Simulation summary

r2SCAN+rVV10 gives isolated Au atom on substrate-free 1H-MoS2 single layer with two side-by-side through-thickness S divacancies (transition state for permeation through the layer) a vertical distance from the sheet midplane of 0.00 Å, a QTAIM charge of Au of -0.74 e, a Hirshfeld magnetic moment of Au of 0.08 μ_B, a M_tot of 1 μ_B, a nearest-neighbor Au–Mo distance of 2.42 Å and an E_def(sheet) of 3.51 eV. r2SCAN+rVV10 predicts that isolated Ag atom on substrate-free 1H-WSe2 single layer with two side-by-side through-thickness Se divacancies (relaxed adsorption geometry) (remark: this method missed its lab check) has a vertical distance from the sheet midplane of 2.17 Å. r2SCAN+rVV10 predicts that single Mn atom on freestanding pristine monolayer 1H-MoTe2 (at the site of strongest binding) has a vertical distance from the sheet midplane of 0.00 Å, a QTAIM charge of Mn of 0.43 e, a Hirshfeld magnetic moment of Mn of 2.63 μ_B, a M_tot of 3 μ_B, a nearest-neighbor Mn–Mo distance of 2.40 Å and a nearest-neighbor Mn–Te distance of 2.70 Å. r2SCAN+rVV10 gives single K atom on free-standing ML 1H-WSe2 with one empty Se column (relaxed adsorption geometry) (remark: this method missed its lab check) a vertical distance from the sheet midplane of 3.35 Å. r2SCAN+rVV10 predicts that single Bi atom on free-standing ML 1H-WS2 with one empty S column (relaxed adsorption geometry) (remark: this method missed its lab check) has a vertical distance from the sheet midplane of 2.34 Å. r2SCAN+rVV10 gives single gallium adatom on suspended monolayer PtSe2 (1T polytype) without defects (relaxed adsorption geometry) (remark: this method missed its lab check) a vertical distance from the sheet midplane of 3.04 Å. r2SCAN+rVV10 predicts that single Au atom on free-standing ML 1H-MoTe2 with one empty Te column (relaxed adsorption geometry) (remark: this method missed its lab check) has a vertical distance from the sheet midplane of 2.14 Å. r2SCAN+rVV10 predicts that single Ga atom on freestanding pristine monolayer 1H-MoS2 (transition state for permeation through the layer) has a vertical distance from the sheet midplane of 0.84 Å, a QTAIM charge of Ga of 0.84 e, a Hirshfeld magnetic moment of Ga of 0.07 μ_B, a M_tot of 1 μ_B, a nearest-neighbor Ga–S distance of 2.13 Å and a nearest-neighbor Ga–Mo distance of 2.40 Å. r2SCAN+rVV10 predicts that one Ne atom on free-standing graphene with a ten-atom hole (two fused rings) whose 8 rim atoms each carry one H (at the physisorption minimum) has a distance d from the membrane midplane of 1.72 Å, a radial distance from the surface normal through the defect centre of 0.04 Å, a QTAIM charge of Ne of -0.01 e, a d_min(guest Ne–sheet H) of 2.76 Å, a d_min(guest Ne–sheet C) of 3.55 Å and a max. atomic displacement (sheet) of 0.07 Å. r2SCAN+rVV10 predicts that one Ar atom on free-standing pristine monolayer 1H-MoS2 (in its physisorption well) has a distance d from the membrane midplane of 4.85 Å, a QTAIM charge of Ar of -0.01 e, a d_min(guest Ar–sheet S) of 3.74 Å, a max. atomic displacement (sheet) of 0.00 Å and a net spin magnetisation of 0.00 μ_B. r2SCAN+rVV10 gives single Na atom on free-standing ML 1H-MoTe2 with one empty Te column (relaxed adsorption geometry) (remark: this method missed its lab check) a vertical distance from the sheet midplane of 2.87 Å. r2SCAN+rVV10 gives one Pt atom on free-standing pristine graphene, at 2% biaxial tension (at the transition state for passing through) a vertical distance from the sheet midplane of 0.53 Å, a QTAIM charge of Pt of 0.49 e, a Hirshfeld magnetic moment of Pt of 0.46 μ_B, a M_tot of 2 μ_B, a nearest-neighbor Pt–C distance of 1.96 Å and an E_def(sheet) of 13.54 eV.